Formula, Space group, System, Theory, Surface energy γ [J m-2]
CrNi4, I4/m, "(110) slab, slab thickness = 3.9 Å", MACE-MPA-0 (machine-learned potential), 2.59